* intermetallic Mg6IrZn (No. 139): r2SCAN density of states within about 0.4 eV of the Fermi level 0.301 states/eV per atom